| crystal | symmetry | theory | result |
|---|---|---|---|
| Pt7Sn3 | C2/m | DFT (r2SCAN) | nearest neighbours (Pt–Sn) 2.70 Å; nearest neighbours (Pt–Pt) 2.77 Å |
| SnMgCs2 | Cmcm, orthorhombic | DFT (r2SCAN) | energy above hull 0.0 meV/atom; cohesive energy 1.83 eV/atom; density 3.53 g/cm³; formation energy with spin-orbit coupling -0.253 eV/atom |
| Ru2KRb3O8 | P-3m1, trigonal | DFT (r2SCAN) | mean Bader basin volume (Rb) 26.8 Å³; mean Bader basin volume (K) 17.9 Å³; mean Bader basin volume (Ru) 12.8 Å³; mean Bader basin volume (O) 18.7 Å³ |
| Cr3Si-type Nb3Si | - | DFT (r2SCAN) | bulk modulus 185 GPa |
| Ta3GdO9 | Pnma, orthorhombic | r2SCAN shifted to the HSE06 gap | onset of direct absorption at 1 per μm 4.73 eV; calculated onset above band gap 0.41 eV; onset of direct absorption at 10 per μm 5.10 eV; direct absorption at 589 nm 0.00 per μm; efficiency of an ideal solar cell 0.5 μm thick by direct absorption 0.0 % |
| CuPbO2Cl | Cmcm, orthorhombic | DFT (r2SCAN) | mean electron mass 3.10 m_e |
| Au2RhMg3 | P4/mmm, tetragonal | DFT (r2SCAN) | states at the Fermi level 0.28 per eV per atom |
| Sn4Cs3Br12 | Im-3m, cubic | r2SCAN+rVV10 | states at the Fermi level 0.13 per eV per atom |
| Sn2Ba6OS | Fm-3m, cubic | r2SCAN+rVV10 | mean Bader charge (Ba) 1.22 e; mean Bader charge (Sn) -2.18 e; mean Bader charge (O) -1.49 e; mean Bader charge (S) -1.48 e |
| Ga4Co5Y2 | Fmmm, orthorhombic | DFT (r2SCAN) | field gradient Vzz (Y) -3.57 ×10²¹ V/m²; field gradient's asymmetry (Y) 0.74; field gradient Vzz (Ga) -9.25 ×10²¹ V/m²; field gradient's asymmetry (Ga) 0.61; quadrupole coupling size (Ga) 38.2 MHz; highest NQR line (Ga) 20.3 MHz |
| AlGa2Ti3 | C2/c, monoclinic | DFT (r2SCAN) | unscreened plasma energy of free electrons 2.27 eV; least unscreened plasma energy over polarisations 1.97 eV; lowest plasmon 16.72 eV; sunlight absorbed by an opaque piece 45 %; daylight through a 10 nm film 21 %; width of hyperbolic range 0.00 eV |
| Nb2Sr6O11 | P1, triclinic | hybrid DFT (HSE06) | calculated band gap 5.0 eV |